monoclinic MnAlTeO₆ in C2/c, (010) surface, terminated by Al over 2 O and TeO₂, from the bulk band edges by r2SCAN+U -> E_vac − E_VBM 6.7 eV
rhombohedral Y₂(SO₄)₃ in R3̄c, (101̄4) surface, terminated by YO₂ over O by DFT (r2SCAN) -> Δz of surface Y (positive away from the slab center) -0.54 angstrom
hexagonal Sc₆FeSb₂ in P6̄2m, (101̄0) surface, terminated by Sc over Sb by DFT (r2SCAN) -> magnetic moment within the atomic spheres of the uppermost Fe atoms 2.33 μB
monoclinic CaBi₂O₄ in C2/m, (101̄) surface, terminated by O over O and Bi, from the bulk band edges by hybrid DFT (HSE06) -> electron affinity χ 3.9 eV